DFT results

crystal	space group	functional	result
PdP2S6	C2	r2SCAN+rVV10 shifted to the HSE06 gap	refractive index n along [010] at λ = 589 nm 3.43; index of refraction at 589 nm for light polarized 29° from the c-axis 3.51; n(589 nm) at 46° from the a axis 3.83
RbMnF4·H2O	C2/c	r2SCAN+U shifted to the HSE06 gap	refractive index along c* at a wavelength of 589 nm 1.47; na(589 nm) 1.52; refractive index n along [010] at λ = 589 nm 1.54